DFT results

Ru$_{7}$Rh$_{5}$ [P$\bar{6}$m2, hexagonal] / r2SCAN-L / near-Fermi-level density of states (DOS, window half-width ≈ 0.4 eV) 1.124 states/eV per atom
rutile-type iridium dioxide, point defect Se$_{\mathrm{Ir}}$, 25% Se / DFT (PBEsol) / near-Fermi-level density of states (DOS, window half-width ≈ 0.4 eV) 0.456 states/eV per atom